Calculated properties

Formula, Symmetry, Case, Functional, Remark, Result
PtRuCuAl3, Pmm2, -, r²SCAN-L, -, "near-Fermi-level density of states (DOS, window half-width ≈ 0.2 eV) 0.583 states/eV per atom"
tetragonal TiAu4, #87, "+1.5% uniaxial deformation along [100], cell otherwise fixed", r²SCAN-L, -, "near-Fermi-level density of states (DOS, window half-width ≈ 0.2 eV) 0.737 states/eV per atom; strain energy E_s 1.931 meV atom⁻¹; tension-positive uniaxial stress 2.539 GPa"
rhombohedral MgLa2VO6, #148, -, MS-PBEl, doubtful: it includes the strain energy of another functional's geometry, formation energy from the elements -3.1 eV/atom
trigonal Mg2STe, #156, [0001] axis strained uniaxially by -1%, sX-LDA, -, computed E_g 2.0 eV